HSE06 + Boltzmann transport with a constant mean free path gives NbRh<sub>3</sub> (space group P6<sub>3</sub>/mmc) (geometry optimized at the r²SCAN level) (remark: not checked against measurements) a transverse orbital magnetoresistance Δρ/ρ at Bλ = 100 T nm (averaged over three axes) of 2.2 %, a transverse orbital magnetoresistance Δρ/ρ at Bλ = 1000 T nm (averaged over three axes) of 33 %, a longitudinal Lorentz-force magnetoresistance Δρ/ρ<sub>0</sub> (three-axis mean, B × mean free path = 100 T nm) of 0.43 % and a longitudinal Lorentz-force magnetoresistance Δρ/ρ<sub>0</sub> (three-axis mean, B × mean free path = 1000 T nm) of 5.5 %.

r2SCAN + Boltzmann transport with a constant mean free path predicts that orthorhombic SrNbO<sub>3</sub> (structure optimized with r2SCAN, axes chosen so that b > c > a) (remark: not checked against measurements) has a transverse orbital magnetoresistance Δρ/ρ at Bλ = 100 T nm (averaged over three axes) of 0.49 %, a transverse orbital magnetoresistance Δρ/ρ at Bλ = 1000 T nm (averaged over three axes) of 13 %, a longitudinal Lorentz-force magnetoresistance Δρ/ρ<sub>0</sub> (three-axis mean, B × mean free path = 100 T nm) of 0.23 % and a longitudinal Lorentz-force magnetoresistance Δρ/ρ<sub>0</sub> (three-axis mean, B × mean free path = 1000 T nm) of 6.7 %.

HSE06 + Boltzmann transport with a constant mean free path predicts that TaRhGe (space group Pnma) (at the r2SCAN equilibrium geometry, lattice constants ordered b < a < c) (remark: not checked against measurements) has a transverse orbital magnetoresistance Δρ/ρ at Bλ = 100 T nm (averaged over three axes) of 3.3 %, a transverse orbital magnetoresistance Δρ/ρ at Bλ = 1000 T nm (averaged over three axes) of 140 %, a longitudinal Lorentz-force magnetoresistance Δρ/ρ<sub>0</sub> (three-axis mean, B × mean free path = 100 T nm) of 1.1 % and a longitudinal Lorentz-force magnetoresistance Δρ/ρ<sub>0</sub> (three-axis mean, B × mean free path = 1000 T nm) of 23 %.

r2SCAN + spin-orbit coupling + Boltzmann transport with a constant mean free path gives ScCuGe (space group P-62m) (geometry optimized at the r²SCAN level) (remark: not checked against measurements) a transverse orbital magnetoresistance Δρ/ρ at Bλ = 100 T nm (averaged over three axes) of 1.1 %, a transverse orbital magnetoresistance Δρ/ρ at Bλ = 1000 T nm (averaged over three axes) of 61 %, a longitudinal Lorentz-force magnetoresistance Δρ/ρ<sub>0</sub> (three-axis mean, B × mean free path = 100 T nm) of 0.33 % and a longitudinal Lorentz-force magnetoresistance Δρ/ρ<sub>0</sub> (three-axis mean, B × mean free path = 1000 T nm) of 10 %.

HSE06 + Boltzmann transport with a constant mean free path predicts that Sr<sub>2</sub>Pd<sub>3</sub>P<sub>3</sub> (space group Immm) (r2SCAN-optimized geometry with lattice parameters a < b < c) (remark: not checked against measurements) has a transverse orbital magnetoresistance Δρ/ρ at Bλ = 100 T nm (averaged over three axes) of 4.0 %, a transverse orbital magnetoresistance Δρ/ρ at Bλ = 1000 T nm (averaged over three axes) of 96 %, a longitudinal Lorentz-force magnetoresistance Δρ/ρ<sub>0</sub> (three-axis mean, B × mean free path = 100 T nm) of 1.9 % and a longitudinal Lorentz-force magnetoresistance Δρ/ρ<sub>0</sub> (three-axis mean, B × mean free path = 1000 T nm) of 38 %.

LAK + Boltzmann transport with a constant mean free path predicts that ZrOsGe (space group P-62m) (geometry optimized at the r²SCAN level) (remark: not checked against measurements) has a transverse orbital magnetoresistance Δρ/ρ at Bλ = 100 T nm (averaged over three axes) of 1.5 %, a transverse orbital magnetoresistance Δρ/ρ at Bλ = 1000 T nm (averaged over three axes) of 45 %, a longitudinal Lorentz-force magnetoresistance Δρ/ρ<sub>0</sub> (three-axis mean, B × mean free path = 100 T nm) of 0.56 % and a longitudinal Lorentz-force magnetoresistance Δρ/ρ<sub>0</sub> (three-axis mean, B × mean free path = 1000 T nm) of 11 %.

r2SCAN + spin-orbit coupling + Boltzmann transport with a constant mean free path gives Y<sub>2</sub>Mo<sub>3</sub>Si<sub>4</sub> (space group P2<sub>1</sub>/c) (r²SCAN meta-GGA geometry, axes labelled b, a, c from longest to shortest) (remark: not checked against measurements) a transverse orbital magnetoresistance Δρ/ρ at Bλ = 100 T nm (averaged over three axes) of 4.1 %, a transverse orbital magnetoresistance Δρ/ρ at Bλ = 1000 T nm (averaged over three axes) of 110 %, a longitudinal Lorentz-force magnetoresistance Δρ/ρ<sub>0</sub> (three-axis mean, B × mean free path = 100 T nm) of 1.8 % and a longitudinal Lorentz-force magnetoresistance Δρ/ρ<sub>0</sub> (three-axis mean, B × mean free path = 1000 T nm) of 29 %.

PBEsol + Boltzmann transport with a constant mean free path predicts that YRh<sub>2</sub>B<sub>2</sub>C (space group I4/mmm) (geometry optimized at the r²SCAN level) (remark: not checked against measurements) has a transverse orbital magnetoresistance Δρ/ρ at Bλ = 100 T nm (averaged over three axes) of 0.92 %, a transverse orbital magnetoresistance Δρ/ρ at Bλ = 1000 T nm (averaged over three axes) of 22 %, a longitudinal Lorentz-force magnetoresistance Δρ/ρ<sub>0</sub> (three-axis mean, B × mean free path = 100 T nm) of 0.33 % and a longitudinal Lorentz-force magnetoresistance Δρ/ρ<sub>0</sub> (three-axis mean, B × mean free path = 1000 T nm) of 8.8 %.

HSE06 + Boltzmann transport with a constant mean free path gives YPdGa (space group Pnma) (at the r2SCAN equilibrium geometry, lattice constants ordered b < a < c) (remark: not checked against measurements) a transverse orbital magnetoresistance Δρ/ρ at Bλ = 100 T nm (averaged over three axes) of 2.3 %, a transverse orbital magnetoresistance Δρ/ρ at Bλ = 1000 T nm (averaged over three axes) of 51 %, a longitudinal Lorentz-force magnetoresistance Δρ/ρ<sub>0</sub> (three-axis mean, B × mean free path = 100 T nm) of 1.2 % and a longitudinal Lorentz-force magnetoresistance Δρ/ρ<sub>0</sub> (three-axis mean, B × mean free path = 1000 T nm) of 22 %.

LAK + Boltzmann transport with a constant mean free path predicts that Zr5Al4 (space group P63/mcm) (r2SCAN structure) (remark: not checked against measurements) has a transverse orbital magnetoresistance Δρ/ρ at Bλ = 100 T nm (averaged over three axes) of 3.4 %, a transverse orbital magnetoresistance Δρ/ρ at Bλ = 1000 T nm (averaged over three axes) of 55 %, a longitudinal Lorentz-force magnetoresistance Δρ/ρ<sub>0</sub> (three-axis mean, B × mean free path = 100 T nm) of 1.5 % and a longitudinal Lorentz-force magnetoresistance Δρ/ρ<sub>0</sub> (three-axis mean, B × mean free path = 1000 T nm) of 21 %.

r2SCAN + spin-orbit coupling + Boltzmann transport with a constant mean free path predicts that CsCl-type CaTl (geometry optimized at the r²SCAN level) (remark: not checked against measurements) has a transverse orbital magnetoresistance Δρ/ρ at Bλ = 100 T nm (averaged over three axes) of 0.72 %, a transverse orbital magnetoresistance Δρ/ρ at Bλ = 1000 T nm (averaged over three axes) of 25 %, a longitudinal Lorentz-force magnetoresistance Δρ/ρ<sub>0</sub> (three-axis mean, B × mean free path = 100 T nm) of 0.11 % and a longitudinal Lorentz-force magnetoresistance Δρ/ρ<sub>0</sub> (three-axis mean, B × mean free path = 1000 T nm) of 1.9 %.

r2SCAN + spin-orbit coupling + Boltzmann transport with a constant mean free path predicts that ScAu<sub>2</sub> (space group I4/mmm) (geometry optimized at the r²SCAN level) (remark: not checked against measurements) has a transverse orbital magnetoresistance Δρ/ρ at Bλ = 100 T nm (averaged over three axes) of 0.42 %, a transverse orbital magnetoresistance Δρ/ρ at Bλ = 1000 T nm (averaged over three axes) of 19 %, a longitudinal Lorentz-force magnetoresistance Δρ/ρ<sub>0</sub> (three-axis mean, B × mean free path = 100 T nm) of 0.24 % and a longitudinal Lorentz-force magnetoresistance Δρ/ρ<sub>0</sub> (three-axis mean, B × mean free path = 1000 T nm) of 9.8 %.

PBEsol + Boltzmann transport with a constant mean free path gives Ta<sub>2</sub>Be (space group I4/mcm) (geometry optimized at the r²SCAN level) (remark: not checked against measurements) a transverse orbital magnetoresistance Δρ/ρ at Bλ = 100 T nm (averaged over three axes) of 1.9 %, a transverse orbital magnetoresistance Δρ/ρ at Bλ = 1000 T nm (averaged over three axes) of 57 %, a longitudinal Lorentz-force magnetoresistance Δρ/ρ<sub>0</sub> (three-axis mean, B × mean free path = 100 T nm) of 0.75 % and a longitudinal Lorentz-force magnetoresistance Δρ/ρ<sub>0</sub> (three-axis mean, B × mean free path = 1000 T nm) of 16 %.

HSE06 + Boltzmann transport with a constant mean free path gives CaZn<sub>2</sub> (space group Imma) (r2SCAN-optimized geometry with lattice parameters a < b < c) (remark: not checked against measurements) a transverse orbital magnetoresistance Δρ/ρ at Bλ = 100 T nm (averaged over three axes) of 3.0 %, a transverse orbital magnetoresistance Δρ/ρ at Bλ = 1000 T nm (averaged over three axes) of 57 %, a longitudinal Lorentz-force magnetoresistance Δρ/ρ<sub>0</sub> (three-axis mean, B × mean free path = 100 T nm) of 2.0 % and a longitudinal Lorentz-force magnetoresistance Δρ/ρ<sub>0</sub> (three-axis mean, B × mean free path = 1000 T nm) of 27 %.

PBEsol + Boltzmann transport with a constant mean free path gives RhZn (space group Pm-3m) (r2SCAN structure) (remark: not checked against measurements) a transverse orbital magnetoresistance Δρ/ρ at Bλ = 100 T nm (averaged over three axes) of 0.22 %, a transverse orbital magnetoresistance Δρ/ρ at Bλ = 1000 T nm (averaged over three axes) of 9.2 %, a longitudinal Lorentz-force magnetoresistance Δρ/ρ<sub>0</sub> (three-axis mean, B × mean free path = 100 T nm) of 0.076 % and a longitudinal Lorentz-force magnetoresistance Δρ/ρ<sub>0</sub> (three-axis mean, B × mean free path = 1000 T nm) of 1.9 %.

HSE06 + Boltzmann transport with a constant mean free path gives Sc<sub>4</sub>Ir<sub>7</sub>Si<sub>6</sub> (space group Im-3m) (geometry optimized at the r²SCAN level) (remark: not checked against measurements) a transverse orbital magnetoresistance Δρ/ρ at Bλ = 100 T nm (averaged over three axes) of 0.40 %, a transverse orbital magnetoresistance Δρ/ρ at Bλ = 1000 T nm (averaged over three axes) of 19 %, a longitudinal Lorentz-force magnetoresistance Δρ/ρ<sub>0</sub> (three-axis mean, B × mean free path = 100 T nm) of 0.34 % and a longitudinal Lorentz-force magnetoresistance Δρ/ρ<sub>0</sub> (three-axis mean, B × mean free path = 1000 T nm) of 14 %.